Computed values

Within r2SCAN+rVV10, Bi23MoAs8Te24 (P1) is found to have a formation energy per atom of -0.11 eV atom⁻¹.
Cu₁₆MnB₁₅S₃₂ (P-4) was studied in r2SCANh, where its formation energy per atom equals -0.48 eV atom⁻¹.
the silver titanium tin sulfide Ag₁₂Ti₅SnS₁₈ (P2₁) was studied in r2SCAN+rVV10, where its formation energy per atom equals -0.72 eV atom⁻¹.
beta-Zn(OH)Cl was studied in r2SCAN+rVV10, where its formation energy per atom equals -1.40 eV atom⁻¹.
Ba₂PdAu₂ intermetallic (Cmcm) was studied in DFT (r2SCAN), where its formation energy per atom equals -0.74 eV atom⁻¹.
Within HSE06+D3, ilmenite-type TiSnO₃ is found to have a formation energy per atom of -2.41 eV atom⁻¹.
Within r2SCAN+rVV10, the cadmium indium tin nitride CdIn₂SnN₄ (Pmc2₁) is found to have a formation energy per atom of -0.04 eV atom⁻¹.
Within DFT (r2SCAN), lithium orthotantalate (Li₃TaO₄) (P2/c) is found to have a formation energy per atom of -2.71 eV atom⁻¹.